Computed values

When a complex of an interstitial H atom and O-site F (H_i–F_O) in HfO4Si [I41/amd] (charge -1, spin 1/2, about C1 symmetry, nucleus: Hf with 7 O at 2.16 to 2.34 Å and 1 F at 2.26 Å, with the most spin) is calculated with DD-PBE0 on HSE06 geometries (remark: hardly checked against measurements for such a metal; this charge is never the stable one; the orbital term is left out, and may be large; the isotropic part lacks core polarization), the Hf-177 isotropic HFCC is -35.0 MHz and the ¹⁷⁷Hf anisotropic hyperfine parameter b (A∥ = a + 2b) is -15.2 MHz.
We ran PBEsol on HSE06 geometries on La on Zr's site next to Ta on Hf's site in HfZrO4 [Pc] (polar orthorhombic phase, Hf and Zr in alternate (001) planes, charge -1, spin 1/2, about C1 symmetry, nucleus: Hf with 7 O at 2.05 to 2.26 Å, 3.83 Å from the atom with the most spin) (remark: hardly checked against measurements for such a metal; the isotropic part lacks core polarization) and found that its Hf-177 isotropic HFCC is 3.44 MHz and its ¹⁷⁷Hf anisotropic hyperfine parameter b (A∥ = a + 2b) is 0.51 MHz.
When a complex of Hf-site Zr and Hf-site La (Zr_Hf–La_Hf) in HfO2 [Pca21] (charge 0, spin 1/2, about C1 symmetry, nucleus: Hf with 7 O at 2.01 to 2.32 Å, 2.09 Å from the atom with the most spin) is calculated with r2SCAN on HSE06 geometries (remark: a lower, rearranged state exists; the electron may be partly the host's own; the isotropic part lacks core polarization), the Hf-177 isotropic HFCC is -20.2 MHz and the ¹⁷⁷Hf anisotropic hyperfine parameter b (A∥ = a + 2b) is -0.91 MHz.